The complex formed by a Hf atom occupying a Ga lattice site and a Li atom occupying a Ga lattice site in beta-Ga$_{2}$O$_{3}$ (charge +1, spin 1, on the Ga site with 4 O at a mean 1.84 Å and the Ga site with 6 O at a mean 2.00 Å, about C1 symmetry, nucleus: Ga with 4 O at 1.82 to 1.89 Å, 3.55 Å from the atom with the most spin) was studied in r2SCAN on HSE06 geometries (remark: the isotropic part lacks core polarization; in a test radical the isotropic part was over 25% off the all-electron value), where its isotropic ⁶⁹Ga hyperfine coupling a equals -41.2 MHz and its axial ⁶⁹Ga hyperfine coupling b (A∥ = a + 2b) equals 0.72 MHz. The bound He–vacancy pair, with the vacancy on the O site, in IrO$_{2}$ in P4$_{2}$/mnm was studied in PBEsol on rescaled r2SCAN geometries (remark: not checked against measurements), where its log10 of the vacancies per host atom needed to trap half of the He (100 °C) equals -2.6, its log10 of the vacancies per host atom needed to trap half of the He (400 °C) equals -1.6 and its log10 of the vacancies per host atom needed to trap half of the He (800 °C) equals -1.2. Within DFT-PBEsol, In at the Σ19 (331)[1-10] symmetric tilt grain boundary in fcc Cu (one solute atom per 1.11 nm²) (remark: the same calculation in r2SCAN missed its lab check) is found to have a segregation energy from a substitutional site in bulk Cu (negative if bound) (most stable site) of -0.48 eV. A Cl atom (in Cl3Si; bonded to Si; one of 2 alike) of reacted SiCl4 (split into Cl3Si (on Pd) and Cl (on Pd)) on adsorbate-free Pd(111) (θ = 0.95 nm⁻²) was studied in PBEsol ΔSCF on r2SCAN+rVV10 geometries (remark: not checked against measurements; other products may be lower), where its core-level Cl 2p3/2 binding-energy shift (relative to Cl bonded to Si in gaseous SiCl4, after adding the adsorbate-free surface's work function) equals -3.01 eV. Within DD-RSH-CAM, Au at an interstitial site in Zn$_{4}$SeS$_{3}$ in P$\bar{4}$3m (alloy with an ordered atomic arrangement) (remark: a lower state may be missing; a further charge may be stable; this method missed its lab check) is found to have a highest stable charge of 1 e and a lowest stable charge of -1 e. The recoil ejection of O from the surface of fluorinated rutile GeO2(110), with 5.6 terminal F and 5.6 bridging F per nm² (PKA: O with 3 O–Ge bonds to the surface, depth from topmost atom: 1.85 Å, direction: outward normal, cell: 1.07 nm², temperature: 0 K) was studied in RPBE on r2SCAN geometries (remark: not checked against measurements), where its frozen-atom removal energy (to take neutral O far away with every atom frozen) equals 6.74 eV. The reaction H(g) + NH2* → NH* + H2(g) (abstraction by a radical) at a surface Si atom on otherwise H-covered 4H-SiC(0001) (H adsorbed on a neighbouring Si atom, 0.98 nm² slab cell) was studied in transition-state theory on ωB97M-V//r2SCAN+rVV10 (remark: r2SCAN+rVV10 missed its lab check on barriers), where its log10 of the rate of crossing the barrier in s⁻¹ (from the gas at 1 Torr, per free site, 1100 °C) equals 2.2, its log10 of the rate of crossing the barrier in s⁻¹ (from the gas at 1 Torr, per free site, 1350 °C) equals 2.7 and its log10 of the rate of crossing the barrier in s⁻¹ (from the gas at 1 Torr, per free site, 1600 °C) equals 3.0. the aqueous reaction S(O)2(OH)(OOH) + GeH3(GeH3) → H2SO4 + GeH2(OH)(GeH3) (undissociated molecules at 1 mol/L in pure water, no explicit solvent) was studied in ωB97M-V/SMD//B3LYP-D4 (remark: checked against only a few measurements), where its Gibbs energy of reaction at 25 °C equals -375.6 kJ/mol and its electronic energy of reaction equals -381.7 kJ/mol. A surface N atom (bonded to 3 Al, and to Zr of the adsorbate; 0.2 Å above the adsorbate-free surface's top heavy atom) beside reacted ZrCp(NMe2)3 (split into C9H17N2Zr (on Al and N) and C2H6N (on Al)) on clean AlN(10$\bar{1}$0) (θ = 0.59 nm⁻²) was studied in r2SCAN ΔSCF on r2SCAN+rVV10 geometries (remark: its lab check passed, but had no case like this; other products may be lower), where its core-level N 1s binding energy (from the vacuum level of the adsorbate-free surface, calibrated to one measured line) equals 401.03 eV, its core-level N 1s binding-energy shift (relative to the substrate's own line) equals -0.08 eV, its initial-state part of the N 1s shift (relative to the substrate's own line) equals 0.23 eV and its final-state (screening) part of the N 1s shift (relative to the substrate's own line) equals -0.31 eV. Within r2SCAN molecular dynamics, one impact of a neutral 50 eV Ar atom on fluorinated monoclinic HfO2(-111), with 18.3 F per nm², after adding 6.1 HF per nm² (0 K slab, normal-incidence trajectory whose line lies 1.12 Å from H 2.2 Å under the top and 0.58 Å from O 2.9 Å under the top, taken at the projectile's force maximum) (remark: the total energy wasn't well conserved; one trajectory, not a mean) is found to have a kinetic energy of the projectile of 6.25 eV. Within DFT-r2SCAN, O-site C with added H close to the a-SiO$_{2}$/a-InGaZnO$_{4}$ interface (1.7 Å into the a-InGaZnO$_{4}$ from interface 1) (remark: one site in one model; a metastable level in HSE06; the passivant doesn't stay bonded at the defect; its depth differs with its charge; the same calculation in HSE06 missed its lab check) is found to have a transition level above valence band of amorphous InGaZnO4 (0/-1) of 1.22 eV. An O atom (bonded to 3 In and 1 Ga; 2.72 Å from the defect) at an O vacancy with one H 3.7 Å away (charge -1; as H on metal; the missing O was bonded to 1 In, 1 Ga and 2 Zn; the metals nearest to the vacant site are Ga at 1.2 Å, Ga at 1.7 Å, Ga at 2.8 Å, Zn at 3.0 Å and In at 3.3 Å) in non-crystalline InGaZnO$_{4}$ formed by cooling at 3 kelvin per picosecond was studied in HSE06 on r2SCAN geometries (remark: such values missed their lab check; a learned potential made the glass; it may ionize in a larger cell; metals trap two of the electrons, and in HSE06 such forms are almost never as stable as charge +1; the sign means little, as η is near 1), where its quadrupole coupling C_Q of ¹⁷O equals 2.02 MHz. Within optB88-vdW//rev-vdW-DF2, RhCl(PF3)2* dissociation to Rh(PF3)2* + Cl* at the (100) surface of rhodium (remark: the same calculation in rev-vdW-DF2 missed its lab check; it probably has a faster way to split) is found to have an energy of the transition state relative to the gas-phase reactant of -3.78 eV. One Ar atom in MgSiO$_{3}$ in non-crystalline form was studied in PBE0-D3(BJ) on r2SCAN+rVV10 geometries (remark: not checked against measurements; a learned potential made the glass), where its solution energy at the lowest site (from the free gas, negative if bound, median over 5 cells) equals 0.31 eV. The complex formed by a Li atom occupying a Zn lattice site and a N atom occupying a Se lattice site in ZnSe (ground-state structure at each charge state q) was studied in DD-r2SCAN (remark: not checked against measurements), where its lowest principal value of the elastic dipole (positive if it expands the crystal) (charge -1, Fermi level at the valence band top) equals -9.3 eV, its middle principal value of the elastic dipole (positive if it expands the crystal) (charge -1, Fermi level at the valence band top) equals -9.3 eV and its highest principal value of the elastic dipole (positive if it expands the crystal) (charge -1, Fermi level at the valence band top) equals -7.5 eV. Within DFT-HSE06, the complex formed by a C atom occupying an O lattice site and a C atom occupying an O lattice site in monoclinic ZrO$_{2}$ (charge +1, spin 1/2, on the O site with 3 Zr at a mean 2.09 Å and the O site with 3 Zr at a mean 2.09 Å, about C1 symmetry, nucleus: O with 4 Zr at 2.16 to 2.28 Å, 2.97 Å from the atom with the most spin) is found to have a principal ¹⁷O hyperfine value (smallest in size) of -1.16 MHz, a principal ¹⁷O hyperfine value (middle in size) of -1.35 MHz, a principal ¹⁷O hyperfine value (largest in size) of -10.5 MHz and a core-polarization part of the isotropic ¹⁷O hyperfine coupling of 2.31 MHz. Within HSE06 ΔSCF on r2SCAN+rVV10 geometries, a surface O atom (bonded to H and 3 Y; 0.2 Å above the adsorbate-free surface's top heavy atom) beside reacted HCl (split into Cl (on Y) and H (on O)) on bare (111) slab of bixbyite-phase Y$_{2}$O$_{3}$ (θ = 0.52 nm⁻²) (remark: its lab check passed, but had no case like this; other products may be lower) is found to have a core-level O 1s binding energy (from the vacuum level of the adsorbate-free surface, calibrated to one measured line) of 536.42 eV and a core-level O 1s binding-energy shift (relative to the substrate's own line) of 2.67 eV. the reaction Ru(CH2CHCHCH2)(PhEt)* + O* → Ru(CH2CHCHCH2)* + cyclo[C(CH2CH3)CH(O)CHCHCHCH]* on Ru(10-15) precovered with 5.9 O per nm² (1.69 nm² cell, PhEt: ethylbenzene) was studied in rev-vdW-DF2 (remark: this method missed its lab check on clean surfaces' barriers; the layer rearranges into a higher form than its reference, and a lower one may exist; the search may have missed a lower arrangement of the layer; only an estimate, as no saddle converged), where its activation barrier from the separately adsorbed reactants equals 1.45 eV. Within ωB97M-V/C-PCM//B3LYP-D4, the aqueous reaction SnF$_{3}$-OSi(OH)$_{3}$ + F⁻ (Sn–O cleavage, Sn silicate cluster model) (3 additional explicit water molecules, 1 M etchant, pathway in which the metal first binds the incoming group) (remark: this method missed its lab check; the change with temperature is unreliable; rough, as its top isn't a saddle; the metal has fewer neighbors than in many solids, so may react far more easily than its film; the metal may hold too few waters; ωB97M-V's barriers on metals are below measured ones; forms with a further bridge, which can be much lower, were left out) is found to have a log10 of the Eyring rate per bond in s⁻¹ (80 °C, 1 mol/L of etchant) of 2.1. MoF$_{6}$ adsorbed on O-precovered Mo(110) with 10.7 O atoms per nm² (in-plane cell area 1.12 nm²) was studied in rev-vdW-DF2 (remark: the layer rearranges into a higher form than its reference, and a lower one may exist; an adsorbed state may be short-lived; the layer has a lower arrangement that the search missed), where its net Bader charge on the adsorbate equals -1.03 e, its work function change on adsorption equals 0.44 eV and its highest harmonic wavenumber of the adsorbate equals 687 cm-1. A surface Ga atom (bonded to H and 3 As; 0.1 Å below the adsorbate-free surface's top heavy atom) beside the adsorbed product of the step H2 → H* + H* (H2 dissociates at a bond to H) on clean GaAs(110) (θ = 0.74 nm⁻²) was studied in r2SCAN+rVV10 (remark: the product may have lower forms), where its bond length Ga-H equals 1.55 Å, its shortest bond length Ga-As equals 2.44 Å and its longest bond length Ga-As equals 2.54 Å. A Ru atom occupying an Al lattice site in corundum (Al$_{2}$O$_{3}$) (charge +1, spin 1, about C1 symmetry, nucleus: Al with 6 O at 1.83 to 2.00 Å, 2.85 Å from the atom with the most spin) was studied in r2SCAN on HSE06 geometries, where its quadrupole coupling eQVzz/h of ²⁷Al equals -2.28 MHz and its net spin on the atom (in its Voronoi cell) equals 0.002 electrons. A P atom occupying a Si lattice site in zircon-type ZrSiO$_{4}$ (N↑ − N↓ equivalent to 0 μB at q = +1 and 1 μB at q = 0) was studied in DFT-r2SCAN (remark: one charge is never the lowest (negative U); such values missed their lab check), where its relaxation energy (charge +1, from the geometry of charge 0) equals 0.37 eV, its Huang Rhys factor (charge +1, from the geometry of charge 0) equals 4.4, its effective phonon energy (charge +1, along the +1/0 configuration coordinate) equals 58 meV, its effective phonon energy (charge 0, along the +1/0 configuration coordinate) equals 41 meV and its emission width at 0 K (hole capture at charge 0) equals 0.44 eV. Within DFT-HSE06, an Ag atom occupying a Ga lattice site in GaP (ground-state structure at each charge state q) (remark: the spin is unsure; not checked against measurements) is found to have a lowest principal value of the elastic dipole (positive if it expands the crystal) (charge 0) of -0.2 eV, a middle principal value of the elastic dipole (positive if it expands the crystal) (charge 0) of 0.7 eV and a highest principal value of the elastic dipole (positive if it expands the crystal) (charge 0) of 7.2 eV.